Simulation summary

[HSE06 hybrid DFT] Ba2H10Mg3 in C2/m: theoretical band gap = 4.0 eV
[r²SCAN+U] Mo2Na3O6Tb in C2/m: compression modulus = 101 GPa
[r²SCAN+rVV10] C12H6N4O2S in P-1: energy above the convex hull = 295 meV/atom, energy of cohesion = 5.41 eV per atom, density = 1.75 g/cc
[r2SCAN meta-GGA] CoLaNi2 in R3m: average Bader volume of La = 23.2 Å^3, average Bader volume of Co = 15.1 Å^3, average Bader volume of Ni = 16.0 Å^3
[r2SCAN meta-GGA] CoCuNi2 in P4/mmm (remark: metallic, and in good metals electrons carry most of the heat): bulk-to-shear modulus ratio = 2.30, speed of longitudinal sound waves = 5.84 km s⁻¹, shear-wave speed cs = 3.07 km s⁻¹, average speed of sound = 3.43 km s⁻¹, T_Debye = 462 K, κL,min = 1.4 W/mK
[r2SCAN meta-GGA] SrCa4Mg5 in P4/mmm: absorption cross section per unit volume of a small sphere in water from 400 to 700 nm = 35 μm²/μm³, absorption cross section per unit volume of a small sphere in water from 700 to 1350 nm = 8.1 μm²/μm³
[r²SCAN+rVV10] AgScSrTe3 in P21/m: hole effective mass along [010] = 0.19 m₀, hole effective mass at 20 degrees from the direction perpendicular to the bc plane = 0.84 m₀, effective mass of holes at an angle of 14° to [10−1] = 1.8 m₀
[r2SCAN meta-GGA] SrPdBN in P4/nmm: electron occupation of the 4d subshell per palladium atom = 9.2, band center ε_4d − EF of occupied Pd states = -3.70 eV, electron occupation of the 2p subshell per boron atom = 2.0, band center ε_2p − EF of occupied B states = -5.09 eV, electron occupation of the 2p subshell per nitrogen atom = 4.4, band center ε_2p − EF of occupied N states = -4.10 eV
[r²SCAN+rVV10] Au2Bi2Sb in R-3m: real permittivity ε′ at 633 nm = -35, imaginary part of the dielectric function at 633 nm = 19
[r²SCAN+rVV10] KScTe3Zn in Cmcm: average Bader volume of K = 22.1 Å^3, average Bader volume of Zn = 15.7 Å^3, average Bader volume of Sc = 11.9 Å^3, average Bader volume of Te = 44.2 Å^3
[r2SCAN meta-GGA] AuCa6Ir in P-31c: stiffness matrix element C11 = 37.5 GPa, stiffness matrix element C12 = 17.0 GPa, stiffness matrix element C13 = 16.6 GPa, stiffness matrix element C33 = 42.8 GPa, stiffness matrix element C44 = 12.4 GPa, stiffness matrix element C15 = -1.3 GPa
[r2SCAN meta-GGA] Al4CaRuSi2 in P4/mmm: nearest-neighbour spacing d(Si–Si) = 2.36 angstrom, dNN(Ru–Al) = 2.50 angstrom, dNN(Ca–Si) = 3.13 angstrom
[r2SCAN meta-GGA] NbRu4Sn3 in I4/mmm: stiffness matrix element C11 = 322 GPa, stiffness matrix element C12 = 166 GPa, stiffness matrix element C13 = 144 GPa, stiffness matrix element C33 = 341 GPa, stiffness matrix element C44 = 70.9 GPa, stiffness matrix element C66 = 65.6 GPa
[r2SCAN meta-GGA] Hf3Pt12Sn in P4/mmm: dNN(Hf–Pt) = 2.80 angstrom, nearest-neighbour spacing d(Pt–Pt) = 2.81 angstrom, dNN(Pt–Sn) = 2.83 angstrom
[r2SCAN meta-GGA] Co4Ni15V in P4/mmm: dNN(Co–Ni) = 2.46 angstrom, nearest-neighbour spacing d(Ni–Ni) = 2.47 angstrom, dNN(V–Ni) = 2.47 angstrom
[r2SCAN meta-GGA] Au5Cu5In2 in C2/m: Fermi-level density of states g(EF) in the presence of SOC = 0.28 per eV per atom